DFT results

r²SCAN run on LaPd₂PtGe in I4mm, #107 finished: Pd quadrupolar coupling magnitude = 55.5 MHz, max. NQR freq. (Pd) = 16.4 MHz, EFG tensor eigenvalue V_zz for Ge = -5.83 ×10²¹ V/m², asymmetry parameter of the electric field gradient at Ge = 0.00, Ge quadrupolar coupling magnitude = 27.6 MHz, max. NQR freq. (Ge) = 4.61 MHz
r2SCAN+rVV10 run on RbLaSe₂ in P6₃/mmc, #194 finished: La quadrupolar coupling magnitude = 20.9 MHz, max. NQR freq. (La) = 4.47 MHz, EFG tensor eigenvalue V_zz for Se = 0.43 ×10²¹ V/m², asymmetry parameter of the electric field gradient at Se = 0.00
r²SCAN run on Fe6GaGe in P4/mmm finished: Ge quadrupolar coupling magnitude = 5.25 MHz, max. NQR freq. (Ge) = 0.875 MHz
r²SCAN run on NaRuO₂ in C2/m, #12 finished: Ru quadrupolar coupling magnitude = 97.1 MHz, max. NQR freq. (Ru) = 27.6 MHz, EFG tensor eigenvalue V_zz for O = -2.87 ×10²¹ V/m², asymmetry parameter of the electric field gradient at O = 0.46, O quadrupolar coupling magnitude = 1.78 MHz, max. NQR freq. (O) = 0.513 MHz
r2SCAN+rVV10 run on Fr2FeS2 in Ibam finished: S quadrupolar coupling magnitude = 3.66 MHz, max. NQR freq. (S) = 1.94 MHz
r²SCAN run on SrCo2Sn8 in Cccm finished: Co quadrupolar coupling magnitude = 19.5 MHz, max. NQR freq. (Co) = 4.15 MHz
r²SCAN run on Ba₂CaAl₂Ge₂ in Immm, #71 finished: Ca quadrupolar coupling magnitude = 1.13 MHz, max. NQR freq. (Ca) = 0.230 MHz, EFG tensor eigenvalue V_zz for Al = -1.85 ×10²¹ V/m², asymmetry parameter of the electric field gradient at Al = 0.78, Al quadrupolar coupling magnitude = 6.55 MHz, max. NQR freq. (Al) = 1.80 MHz
r²SCAN run on La₂Zn₄Al₃Ge in P-4m2, #115 finished: Ge quadrupolar coupling magnitude = 41.3 MHz, max. NQR freq. (Ge) = 6.89 MHz
r²SCAN run on La₂Rh₄ZnGe₃ in P-4m2, #115 finished: Zn quadrupolar coupling magnitude = 5.04 MHz, max. NQR freq. (Zn) = 1.51 MHz
r²SCAN run on TiPtAl in P-62c, #190 finished: Al quadrupolar coupling magnitude = 5.11 MHz, max. NQR freq. (Al) = 1.53 MHz
r2SCAN+U run on Bi₂MnF₈ in C2/m, #12 finished: Mn quadrupolar coupling magnitude = 18.4 MHz, max. NQR freq. (Mn) = 5.27 MHz
r2SCAN+U run on RbBiCu₂F₈ in I422, #97 finished: Bi quadrupolar coupling magnitude = 27.4 MHz, max. NQR freq. (Bi) = 4.57 MHz, EFG tensor eigenvalue V_zz for Cu = -16.0 ×10²¹ V/m², asymmetry parameter of the electric field gradient at Cu = 0.06, Cu quadrupolar coupling magnitude = 84.9 MHz, max. NQR freq. (Cu) = 42.5 MHz
r²SCAN run on Ti₃NiAl₂N in Fd-3m, #227 finished: Ni quadrupolar coupling magnitude = 13.8 MHz, max. NQR freq. (Ni) = 6.92 MHz, EFG tensor eigenvalue V_zz for Al = -0.14 ×10²¹ V/m², asymmetry parameter of the electric field gradient at Al = 0.00, Al quadrupolar coupling magnitude = 0.490 MHz, max. NQR freq. (Al) = 0.147 MHz
r²SCAN run on V₂Pd₈Cu in Immm, #71 finished: Cu quadrupolar coupling magnitude = 7.80 MHz, max. NQR freq. (Cu) = 4.27 MHz
r²SCAN run on Ca3Ir4Ge4 in I-43m finished: Ge quadrupolar coupling magnitude = 65.1 MHz, max. NQR freq. (Ge) = 10.8 MHz
r²SCAN run on LaAgAl in P-62m, #189 finished: Al quadrupolar coupling magnitude = 2.73 MHz, max. NQR freq. (Al) = 0.806 MHz
r²SCAN run on Zr₂Ir₂Ga in C2/c, #15 finished: Ga quadrupolar coupling magnitude = 16.5 MHz, max. NQR freq. (Ga) = 8.80 MHz
r2SCAN+U run on NiPdGaF₆ in C2/c, #15 finished: Ga quadrupolar coupling magnitude = 16.3 MHz, max. NQR freq. (Ga) = 8.42 MHz
r²SCAN run on ScHfPTe in R3m, #160 finished: Hf quadrupolar coupling magnitude = 66.9 MHz, max. NQR freq. (Hf) = 14.3 MHz, EFG tensor eigenvalue V_zz for P = 0.18 ×10²¹ V/m², asymmetry parameter of the electric field gradient at P = 0.00, EFG tensor eigenvalue V_zz for Te = 6.85 ×10²¹ V/m², asymmetry parameter of the electric field gradient at Te = 0.00
r2SCAN+rVV10 run on AcHBrCl in R3m, #160 finished: Cl quadrupolar coupling magnitude = 1.32 MHz, max. NQR freq. (Cl) = 0.660 MHz
r²SCAN run on Rb3B6O10Br in R3m finished: Br quadrupolar coupling magnitude = 7.71 MHz, max. NQR freq. (Br) = 3.86 MHz
r2SCAN+rVV10 run on K₂MnCr₂Se₆ in C2/m, #12 finished: Mn quadrupolar coupling magnitude = 6.41 MHz, max. NQR freq. (Mn) = 1.86 MHz, EFG tensor eigenvalue V_zz for Cr = 0.88 ×10²¹ V/m², asymmetry parameter of the electric field gradient at Cr = 0.16, Cr quadrupolar coupling magnitude = 3.18 MHz, max. NQR freq. (Cr) = 1.60 MHz
r²SCAN run on SrCa₂Cu₂ in P4/mbm, #127 finished: Ca quadrupolar coupling magnitude = 1.94 MHz, max. NQR freq. (Ca) = 0.412 MHz, EFG tensor eigenvalue V_zz for Cu = -2.50 ×10²¹ V/m², asymmetry parameter of the electric field gradient at Cu = 0.58, Cu quadrupolar coupling magnitude = 13.3 MHz, max. NQR freq. (Cu) = 6.99 MHz
r2SCAN+U run on Rb2CuCoF6 in Cmmm finished: Cu quadrupolar coupling magnitude = 109 MHz, max. NQR freq. (Cu) = 59.0 MHz, EFG tensor eigenvalue V_zz for Co = 8.51 ×10²¹ V/m², asymmetry parameter of the electric field gradient at Co = 0.72, Co quadrupolar coupling magnitude = 86.5 MHz, max. NQR freq. (Co) = 17.5 MHz
r²SCAN run on BaAu₄Ga₄ in P4₂/nmc, #137 finished: Ga quadrupolar coupling magnitude = 7.83 MHz, max. NQR freq. (Ga) = 3.91 MHz
r2SCAN+rVV10 run on BiInSe₂ in R3m, #160 finished: In quadrupolar coupling magnitude = 65.7 MHz, max. NQR freq. (In) = 10.9 MHz
r²SCAN run on BaCu(PO₄)F in P2₁2₁2₁, #19 finished: Cu quadrupolar coupling magnitude = 95.6 MHz, max. NQR freq. (Cu) = 47.9 MHz, EFG tensor eigenvalue V_zz for P = -1.30 ×10²¹ V/m², asymmetry parameter of the electric field gradient at P = 0.39, EFG tensor eigenvalue V_zz for F = 7.31 ×10²¹ V/m², asymmetry parameter of the electric field gradient at F = 0.40
r2SCAN+rVV10 run on Cu₃NbTe₃S in R3m, #160 finished: Nb quadrupolar coupling magnitude = 13.7 MHz, max. NQR freq. (Nb) = 2.29 MHz, EFG tensor eigenvalue V_zz for Te = -10.3 ×10²¹ V/m², asymmetry parameter of the electric field gradient at Te = 0.13, EFG tensor eigenvalue V_zz for S = -5.05 ×10²¹ V/m², asymmetry parameter of the electric field gradient at S = 0.00
r²SCAN run on Sr₂TiPt₄Ga₃ in P-4m2, #115 finished: Ti quadrupolar coupling magnitude = 9.05 MHz, max. NQR freq. (Ti) = 1.94 MHz
r2SCAN+U run on LiNiAlF6 in P42nm finished: Ni quadrupolar coupling magnitude = 3.07 MHz, max. NQR freq. (Ni) = 1.59 MHz, EFG tensor eigenvalue V_zz for Al = -0.42 ×10²¹ V/m², asymmetry parameter of the electric field gradient at Al = 0.57, Al quadrupolar coupling magnitude = 1.49 MHz, max. NQR freq. (Al) = 0.423 MHz
r²SCAN run on Ba₂Mg₃In₄Ga in P-4m2, #115 finished: Ga quadrupolar coupling magnitude = 8.15 MHz, max. NQR freq. (Ga) = 4.08 MHz
r²SCAN run on Ca₂ScHfP₄ in P2/m, #10 finished: Hf quadrupolar coupling magnitude = 251 MHz, max. NQR freq. (Hf) = 50.7 MHz